Simulation summary

| Crystal | System | Functional | Remark | Result |
|---|---|---|---|---|
| B2H6 adsorbate on the clean (111) surface of platinum | coverage 0.94 per nm², reacted: split into B2H3 (on Pt) and 3 × H (on Pt), 4 B-H bonds opened | r²SCAN+rVV10 | - | shortest adsorbate–surface B–Pt distance 2.09 Å; shortest adsorbate–surface H–Pt distance 1.83 Å |
| amorphous In2O3 | O atom (bonded to 3 In; 2.93 Å from the defect) at an O vacancy holding one H (charge +1; as H on metal; the missing O was bonded to 4 In; nearest metals In at 2.2 Å, In at 2.2 Å, In at 2.4 Å, In at 2.6 Å and In at 3.6 Å) | LAK on r²SCAN geometries | such values missed their lab check; a learned potential made the glass; includes a lasting rearrangement of the glass | nuclear quadrupole coupling constant C_Q of ¹⁷O 3.92 MHz |
| gaseous FeCl(CO)2 | name: dicarbonylchloroiron | r²SCAN-D4//ωB97X-D3(BJ) | not checked against measurements; a ground state's spin is unsure | vertical ionization energy 8.50 eV; first adiabatic ionization energy 8.26 eV; EA_vert 1.94 eV; electron affinity E(optimized neutral) − E(optimized anion) 2.53 eV |
| bond cleavage in isolated SrF⁻ to give Sr + F⁻ | - | ωB97M-V//ωB97X-D3(BJ) | not checked against measurements | D(0 K) 2.99 eV |
| otherwise bare Si(001)-(2×1) | reaction Cl* + H* → HCl(g) (recombinative desorption) at neighbouring atoms of two dimers in one row (Si-Cl and Sn-H), lateral cell area of 2.36 nm² | r²SCAN+rVV10 | the saddle may be that of another motion | E_ZPE(TS) − E_ZPE(initial state) -0.02 eV |
| NH2/NH-terminated β-Si3N4(0001) with 6.0 NH2 nm⁻² and 6.0 NH nm⁻² | Hf atom (in C12H27HfO3; bonded to 3 O, and to 2 N of the surface) of the adsorbed product of the step N-H* + Hf(OtBu)4 → N-Hf(OtBu)3* + tBuOH, at a coverage of 0.67/nm² | HSE06 ΔSCF on r²SCAN+rVV10 geometries | not checked against measurements; the product may have lower forms; less sure for a transition metal in a compound | core-level Hf 4f7/2 binding-energy shift (relative to Hf bonded to 4 O in gaseous Hf(OtBu)4) -1.07 eV |
| clean TiN (100) facet | reaction MoO2Cl2 → MoO2Cl* + Cl* at a full inhibitor layer of aniline (bound by aniline → C6H6N* + ½ H2; 4.5 per nm²), less one molecule per cell,, slab cell with a surface area of 1.78 nm² | r²SCAN+rVV10 | - | TS bond length of the reacting Mo–Cl pair 4.00 Å; TS bond length of the reacting Cl–Ti pair 3.04 Å |
| layered hexagonal phase of Al0.75Sc0.25N with a gallium cation fraction of 8.33%, constrained to stay flat | in-plane cell vectors of the wurtzite phase's (0001) plane scaled by -2% biaxial strain, one special quasi-random Al32Sc12Ga4N48 cell | DFT (PBEsol) | not checked against measurements | a lattice parameter 3.164 Å; lattice parameter c 4.603 Å |